First-principles data

According to r2SCAN, FeSn2 (Fddd) has a bulk modulus B of 78 GPa.
According to GW (G0W0 from HSE06), PtSnTi₂S₈ (P3m1, #156) has a computed direct band gap of 1.459 eV.